We ran r²SCAN+rVV10 on acetone adsorbed on bare Co(0001) (coverage 1.19 per nm², intact) and found that its shortest bond from adsorbate O to surface Co is 2.02 Å, its shortest bond from adsorbate C to surface Co is 2.02 Å and its largest change in C-O bond length on adsorption is 0.162 Å.